Simulation summary

* the reaction Ir(EtCp)* + O* → Ir* + cyclo[C(CH2CH3)(O)CHCHCHCH]* on Ir(100): RPBE//rev-vdW-DF2 (remark: only an estimate, as no saddle converged) activation energy relative to the separately adsorbed reactants 3.16 eV
* reaction Mo(N(CH3)2)4* + H* → Mo(N(CH3)2)3* + HN(CH3)2* on Mo(321) precovered with 10.8 H per nm², 1.67 nm² of surface per periodic cell: rev-vdW-DF2 (remark: this method missed its lab check on clean surfaces' barriers; only an estimate, as no saddle converged) activation energy relative to the separately adsorbed reactants 1.02 eV
* step MoBr4* + H* → MoBr3* + HBr* on Mo5Si3(110) with Si termination: RPBE//rev-vdW-DF2 (remark: the path's real top is probably higher; only an estimate, as no saddle converged) activation energy relative to the separately adsorbed reactants 2.31 eV
* Ni(tmeda)Cl2* + AlH3* → Ni(tmeda)Cl* + AlH3Cl* over Al-terminated Ni2Al3(10-11), tmeda: tetramethylethylenediamine: optB88-vdW//rev-vdW-DF2 (remark: the same calculation in rev-vdW-DF2 missed its lab check; an earlier saddle may be higher) activation energy relative to the separately adsorbed reactants 0.60 eV
* the reaction RuCl4* + Al* → RuCl3* + AlCl* on Al-terminated RuAl(100) precovered with 14.9 Al per nm², 1.07 nm² cell: r2SCAN+rVV10//rev-vdW-DF2 (remark: the same calculation in rev-vdW-DF2 missed its lab check on clean surfaces' barriers; an adsorbed state may be short-lived; the layer is metastable; the barrier may be too low, as DFT didn't follow the whole path; only an estimate, as no saddle converged; further bonds break past the saddle) activation energy relative to the separately adsorbed reactants 1.01 eV
* reaction ZrCl4* + Al* → ZrCl3* + AlCl* on Al-terminated D023-ZrAl3(110): optB88-vdW//rev-vdW-DF2 (remark: the same calculation in rev-vdW-DF2 missed its lab check; the saddle is only one stage's, and another may be higher; the barrier may be too low, as DFT didn't follow the whole path; DFT didn't follow the whole path) activation energy relative to the separately adsorbed reactants 1.05 eV
* (MeCp)ad + Oad → cyclo[C(CH2)CHCHCHCH]ad + OHad on Rh(100): optB88-vdW//rev-vdW-DF2 (remark: the same calculation in rev-vdW-DF2 missed its lab check) activation energy relative to the separately adsorbed reactants 0.82 eV
* the reaction Ru(cymene)(chd)* + O* → Ru(chd)* + cyclo[C(CH(CH3)2)CHCHC(CH3)(O)CHCH]* on Ru(10-11), chd: 1,3-cyclohexadiene, cymene: p-cymene: RPBE//rev-vdW-DF2 (remark: the path may rise further; only an estimate, as no saddle converged) activation energy relative to the separately adsorbed reactants 1.29 eV
* surface reaction MoCl5* + SiI3* → MoCl4* + SiClI3* on the Si-terminated (10-11) surface of hexagonal MoSi2: rev-vdW-DF2 (remark: this method missed its lab check; the surface itself rearranges; an adsorbate has partly split; the path may rise further; a much lower path may exist; only an estimate, as no saddle converged) activation energy relative to the separately adsorbed reactants 1.75 eV
* the reaction H2* + Cl* → HCl* + H* on Ni-terminated δ-Ni2Si(100) (axes b < a < c) precovered with 5.7 Cl per nm², 1.05 nm² cell: RPBE//rev-vdW-DF2 activation energy relative to the separately adsorbed reactants 1.02 eV
* reaction CH3CH2OH* + F* → CH3CH2O* + HF* on the Pt(111) surface: r2SCAN+rVV10//rev-vdW-DF2 (remark: the same calculation in rev-vdW-DF2 missed its lab check; a lower minimum lies just before the saddle; the top lies below the separated reactants or products) activation energy relative to the separately adsorbed reactants -0.17 eV
* reaction Zr(CH3)2Cp2* + H* → Zr(CH3)2(Cp)* + CpH* on Si-terminated ZrSi2(021) (axes c < a < b): optB88-vdW//rev-vdW-DF2 (remark: the same calculation in rev-vdW-DF2 missed its lab check; the saddle is only one stage's, and another may be higher; a much lower path may exist; DFT didn't follow the whole path) activation energy relative to the separately adsorbed reactants 2.53 eV
* the reaction Ni(dmap)* + H* → Ni* + Hdmap* on Ni/Si-terminated NiSi(010) (axes b < a < c), Hdmap: 1-dimethylamino-2-propanol, dmap: 1-dimethylamino-2-propoxide: optB88-vdW//rev-vdW-DF2 (remark: the same calculation in rev-vdW-DF2 missed its lab check; only an estimate, as no saddle converged) activation energy relative to the separately adsorbed reactants 1.81 eV
* step NbBr5* + Si* → NbBr4* + SiBr* on Si-terminated NbSi2(10-12) at a pre-existing Si coverage of 13.7 per nm², 1.53 nm² of surface per periodic cell: optB88-vdW//rev-vdW-DF2 (remark: the same calculation in rev-vdW-DF2 missed its lab check on clean surfaces' barriers; the surface itself rearranges; the layer has a lower arrangement that the search missed) activation energy relative to the separately adsorbed reactants 0.64 eV
* reaction Al(N(CH3)2)2* + CuCl* → Al(N(CH3)2)2Cl* + Cu* on Al/Cu-terminated θ-CuAl2(101): r2SCAN+rVV10//rev-vdW-DF2 (remark: the same calculation in rev-vdW-DF2 missed its lab check) activation energy relative to the separately adsorbed reactants 0.23 eV
* elementary step HfI4(ads) + SiCl3(ads) → HfI3(ads) + SiCl3I(ads) on Si-terminated HfSi(210) (b < c < a axis setting): r2SCAN+rVV10//rev-vdW-DF2 (remark: the same calculation in rev-vdW-DF2 missed its lab check; close to its periodic image, so may depend on the cell's size; the barrier may be too low, as DFT didn't follow the whole path; a much lower path may exist) activation energy relative to the separately adsorbed reactants 1.80 eV
* CoH* + H* -> Co* + H2* on CoSi2(110) (Co/Si termination): r2SCAN+rVV10//rev-vdW-DF2 (remark: the same calculation in rev-vdW-DF2 missed its lab check; only an estimate, as no saddle converged) activation energy relative to the separately adsorbed reactants 0.41 eV
* reaction Pt(CH2CHCH2)2* + H* → Pt(CH2CHCH2)* + CH3CHCH2* on Si-terminated PtSi(011) (axes b < a < c) precovered with 2.5 H per nm², 1.58 nm² of surface per periodic cell: rev-vdW-DF2 (remark: this method missed its lab check on clean surfaces' barriers; the barrier may be too low, as DFT didn't follow the whole path; DFT didn't follow the whole path) activation energy relative to the separately adsorbed reactants 1.79 eV
* reaction Co(Me-amd)2* + O* → Co(Me-amd)* + CH3NC(CH3)(O)NCH3* on Co(0001), Me-amd: N,N'-dimethylacetamidinate: RPBE//rev-vdW-DF2 (remark: the saddle has no imaginary mode on a rigid slab; the barrier may be too low, as DFT didn't follow the whole path; DFT didn't follow the whole path) activation energy relative to the separately adsorbed reactants 2.14 eV
* reaction Ni(Me-amd)2* + O* → Ni(Me-amd)* + CH3NC(CH3)(O)NCH3* on Ni(111), Me-amd: N,N'-dimethylacetamidinate: r2SCAN+rVV10//rev-vdW-DF2 (remark: the same calculation in rev-vdW-DF2 missed its lab check; its magnetic state may differ from rev-vdW-DF2's; only an estimate, as no saddle converged) activation energy relative to the separately adsorbed reactants 2.35 eV
* elementary step Ti(CH3)Cl3* + SiCl3* → Ti(CH3)Cl2* + SiCl4* on Si/Ti-terminated Ti5Si3(0001): rev-vdW-DF2 (remark: this method missed its lab check; the program warned about an electronic state; the path may rise further; only an estimate, as no saddle converged) activation energy relative to the separately adsorbed reactants 3.71 eV
* reaction Cu(acac)* + H* → Cu* + Hacac* on Al/Cu-terminated η2-CuAl(001) (axes b < c < a), Hacac: acetylacetone (enol), acac: acetylacetonate: r2SCAN+rVV10//rev-vdW-DF2 (remark: the same calculation in rev-vdW-DF2 missed its lab check; the saddle is only one stage's, and another may be higher; DFT didn't follow the whole path) activation energy relative to the separately adsorbed reactants 1.57 eV
* reaction Sc(N(CH3)2)2* + H* → Sc(N(CH3)2)* + HN(CH3)2* on Sc/Si-terminated ScSi(010) (axes c < a < b): optB88-vdW//rev-vdW-DF2 (remark: the same calculation in rev-vdW-DF2 missed its lab check; the saddle is only one stage's, and another may be higher; a lower minimum lies just before the saddle; DFT didn't follow the whole path) activation energy relative to the separately adsorbed reactants 1.69 eV
* reaction Si3H8* + F* → SiH3SiH2SiH2* + HF* on Si-terminated IrSi(011) (axes b < a < c) precovered with 5.1 F per nm², 1.57 nm² of surface per periodic cell: optB88-vdW//rev-vdW-DF2 (remark: the same calculation in rev-vdW-DF2 missed its lab check on clean surfaces' barriers; an adsorbed state may be short-lived; it may split as it lands; the surface itself rearranges; the layer rearranges into a higher form than its reference, and a lower one may exist; the barrier may be too high, as the path starts above the reactants' lowest state; only an estimate, as no saddle converged; further bonds break past the saddle) activation energy relative to the separately adsorbed reactants 1.54 eV